Simulation summary

Ta2AlC in P63/mmc, Fe migration by the vacancy mechanism, on Al's site, paired with a vacancy of Al
functional: DFT-r2SCAN
remark: not checked against measurements
solute-vacancy binding energy (positive if they attract): -0.13 eV